Compound, System, Theory, Remark, Result
amorphous InGaZnO4 surface carrying 6.9 × 10¹⁴ OH/cm², "those unreacted O-H bonds that were held in place (5 per cell) around the step O-H* + O-Si(SiCl3)Cl2* → (O)2Si(SiCl3)Cl* + HCl (earlier: Si2Cl6 binds at O-H and loses Cl as HCl; SiCl3 = trichlorosilyl), 1.2 nm² cell", finite-field PBEsol, "not checked against measurements; one small patch, and a learned potential made the glass; another conformer than in r2SCAN+rVV10; each bond is taken as a local mode", "summed infrared intensity of their stretches (before the step, field normal to the surface) 102 km/mol"
otherwise H-terminated Si(110), "those unreacted Si-H bonds that were held in place (7 per cell) around the step SiH2Cl2(g) → SiH2Cl* + Cl* (at two bonded surface atoms (bare Si and bare Ge)), 1.3 nm² cell", finite-field PBEsol, not checked against measurements; the product may have lower forms; each bond is taken as a local mode, "summed infrared intensity of their stretches (after the step, field normal to the surface) 35 km/mol"